Calculated properties

* amorphous InGaZnO4, O atom (bonded to 2 Ga and 1 Zn; to 1 In, 2 Ga and 2 Zn without the defect; 2.70 Å from the defect) at an O vacancy (charge +2; the missing O was bonded to 2 In and 1 Ga; nearest metals Ga at 2.4 Å, In at 2.5 Å, In at 2.5 Å, Ga at 3.0 Å and Zn at 3.1 Å): r2SCAN meta-GGA (remark: not checked against measurements; a learned potential made the glass; without the cell's charged background, about 0.2 eV higher per unit of positive charge; with the core hole its sign may differ) initial-state contribution to the O 1s binding energy shift from the average over O atoms in the defect-free film 0.22 eV, initial-state O 1s core-level binding energy shift relative to the same atom in the defect-free structure 0.32 eV